Computed values

Sr₄Ca₃Zn₂ [C2/m] by SevenNet-l3i5 (machine-learned potential) (remark: doubtful: it relaxed to a cell whose proportions differ from the given one's by over 8%) -> ΔEf -0.10 eV atom⁻¹
Zr₂TiGe₂ [P4/mbm] by OFR2 (remark: doubtful: it includes the strain energy of another functional's geometry) -> ΔEf -0.81 eV atom⁻¹